Task: estimate the r2SCAN+rVV10 result for Co incorporated on the Pb sublattice in pyrite-type lead dioxide (on 1 of 8 sublattice sites) (remark: doubtful: the run may have ended in a false, metastable or unconverged electronic or spin state).
Answer: theoretical HOMO-LUMO gap 0.000 eV

Task: estimate the HSE06 hybrid DFT result for N incorporated on the P sublattice (site 2 of 4) in In₇P₄AsSb₂ [Cm, no. 8] (on 1 of 12 sublattice sites).
Answer: theoretical HOMO-LUMO gap 0.180 eV

Task: estimate the HSE06 hybrid DFT result for neutral interstitial O in Y₈CoIn₃ [P6₃mc, no. 186] (supercell of 24 atoms).
Answer: theoretical HOMO-LUMO gap 0.000 eV

Q: What does HSE06 hybrid DFT give for Cd incorporated on the Al sublattice (site 5 of 6) in Al₂AsSb [Pm, no. 6] (Cd doping level: 16.7%)?
A: The theoretical HOMO-LUMO gap is 0.000 eV.

Q: What does HSE06 hybrid DFT give for a neutral Sn interstitial in CaSnO3 [P21/c] (40-atom cell)?
A: The theoretical HOMO-LUMO gap is 1.692 eV.

Task: estimate the SCAN result for vysotskite (PdS) [P42/m].
Answer: theoretical HOMO-LUMO gap 0.179 eV

Q: What does optPBE-vdW give for Bi substituting for Si in Si [Ia-3] (3.12% Bi)?
A: The theoretical HOMO-LUMO gap is 0.000 eV.

Q: What does HSE06 hybrid DFT give for P incorporated on the O sublattice (site 1 of 4) in SrGa₄O₇ [C2/c, no. 15] (on 1 of 14 sublattice sites) (remark: doubtful: a missing or small moment may come from starting with too little spin, or none)?
A: The theoretical HOMO-LUMO gap is 0.000 eV.